Crystal  Symmetry  Case  Theory  Remark  Result
Ta<sub>5</sub>Ti<sub>3</sub>C<sub>8</sub>  C222, no. 21  point defect Mg<sub>Ti</sub> (site 2 of 2), on 1 of 6 sublattice sites  r2SCAN+D3(BJ)-ATM+SOC  -  electronic DOS in a window of about ±0.4 eV centered on the Fermi energy 0.262 states/eV per atom
Sr2AgCu3Sb4  P-4m2  neutral Cu-on-Sb antisite (site 3 of 3), 40-atom cell  v2-sregTM  -  electronic DOS in a window of about ±0.4 eV centered on the Fermi energy 0.301 states/eV per atom
InAl<sub>2</sub>  P-3m1, no. 164  point defect Ge<sub>Al</sub>, on 1 of 18 sublattice sites  PBEsol  -  electronic DOS in a window of about ±0.4 eV centered on the Fermi energy 0.419 states/eV per atom
Sc<sub>3</sub>S<sub>4</sub>  P-1, no. 2  point defect Se<sub>S</sub> (4-fold site), on 1 of 16 sublattice sites  rVV10  -  electronic DOS in a window of about ±0.4 eV centered on the Fermi energy 0.323 states/eV per atom
orthorhombic Fe3B  Pnma  -  r2SCAN  -  electronic DOS in a window of about ±0.4 eV centered on the Fermi energy 0.476 states/eV per atom; spin polarisation near the Fermi level -40.79 %; maximum site-projected spin moment 2.689 Bohr magnetons
Nb<sub>2</sub>Pt<sub>3</sub>  C2/m, no. 12  point defect Ag<sub>Pt</sub> (next to 8 Nb and 4 Pt), on 1 of 21 sublattice sites  N12  -  electronic DOS in a window of about ±0.4 eV centered on the Fermi energy 0.676 states/eV per atom
SrLa2AlO  P4/mmm  -  PBEsol  -  electronic DOS in a window of about ±0.4 eV centered on the Fermi energy 0.567 states/eV per atom
Sc<sub>3</sub>Au<sub>4</sub>  I4/mmm, no. 139  -  PBEsol  doubtful: the average over energy may be far from the value at the Fermi level itself, and can even change the other way  electronic DOS in a window of about ±0.4 eV centered on the Fermi energy 0.711 states/eV per atom
AgRh<sub>5</sub>Se<sub>8</sub>  F-43m, no. 216  -  LAK  -  electronic DOS in a window of about ±0.4 eV centered on the Fermi energy 0.508 states/eV per atom
Ti<sub>8</sub>PdNi<sub>3</sub>  P4/mmm, no. 123  point defect V<sub>Ni</sub>[0] (site 2 of 2), calculated in a cell of 48 atoms  BEEF-vdW  -  electronic DOS in a window of about ±0.4 eV centered on the Fermi energy 0.890 states/eV per atom
θ-TaN  P-6m2  Nb substituting for Ta, 5.56% Nb  vdW-DF  -  electronic DOS in a window of about ±0.4 eV centered on the Fermi energy 0.056 states/eV per atom
CuGa<sub>4</sub>Al  I4/mcm, no. 140  point defect Ge<sub>Al</sub>, on 1 of 4 sublattice sites  PBEsol  -  electronic DOS in a window of about ±0.4 eV centered on the Fermi energy 0.332 states/eV per atom